Formula  Symmetry  Case  Functional  Remark  Result
adsorbate-free Al(111)  -  surface Al atom (bonded to 6 Al, and to Mo of the adsorbate; 0.4 Å above the adsorbate-free surface's top heavy atom) beside reacted MoO2Cl2 (split into ClMo (on Al), 2 × O (on Al) and Cl (on Al)), adsorption density 0.91 nm⁻²  RPBE ΔSCF on r2SCAN+rVV10 geometries  its lab check passed, but had no case like this; other products may be lower  binding energy of the Al 2p3/2 photoemission line (zero at the Fermi level, calibrated using one measured line) 72.73 eV; binding energy offset of the aluminum 2p3/2 photoemission peak from the substrate's own peak 0.09 eV
oxygen vacancy with incorporated hydrogen near the interface between amorphous HfO<sub>2</sub> and the amorphous In<sub>3</sub>GaZn<sub>2</sub>O<sub>8</sub> beneath it  -  a-HfO<sub>2</sub> side of interface 1, d = 2.0 Å  HSE  one site in one model  total spin magnetisation in charge state +1 0.00 Bohr magnetons; length of the shortest bond formed by the H atom, with Zn, charge state +1 1.738 Å; IAO atomic charge of H for the defect in charge state +1 -0.42 e
gaseous FeF  -  name: iron monofluoride  ωB97M-V//ωB97X-D3(BJ)  a ground state's spin is unsure  multiplicity of the electronic ground state 6
AuPb<sub>3</sub>  I-42m, tetragonal  r2SCAN-optimized geometry  r²SCAN  -  ballistic conductance per unit area across the (001) plane 0.438 ×10¹⁵ S/m²; ballistic conductance per unit area across the (100) plane 0.315 ×10¹⁵ S/m²; ballistic conductance per unit area across the (110) plane 0.312 ×10¹⁵ S/m²; ballistic conductance per unit area across the (101) plane 0.423 ×10¹⁵ S/m²; ballistic conductance per unit area across the (111) plane 0.409 ×10¹⁵ S/m²